DFT results

formula  symmetry  case  functional  remark  result
ruthenium substituting for molybdenum next to one hydrogen adatom in free-standing monolayer 2H-MoS2  -  -  rev-vdW-DF2  not checked against measurements  association energy (neutral pair from neutral constituents, energy cost of separating the pair) 1.34 eV
WSi2 (tungsten silicide)  I4/mmm, no. 139  Si_W-V_W pair  PBEsol  not checked against measurements; may not be converged with the cell's size  association energy (W vacancy and Si on W's site, energy cost of separating the pair) 0.38 eV